Simulation summary

crystal & symmetry & functional & remark & mixing energy relative to TiNb₅Ge₃ and TiTa₅Ge₃ in the R3 structure [meV/atom] \\
\hline
TiTa₃Nb₂Ge₃ & R3, #146 & HSE06 & doubtful: the cell and its end members may not have kept one structure & 5.035 \\
TiTa2Nb3Ge3 & R3 & HSE06 & doubtful: the cell and its end members may not have kept one structure & -2.055 \\
TiTa₄NbGe₃ & R3, #146 & r2SCAN & doubtful: the cell and its end members may not have kept one structure & 3.232 \\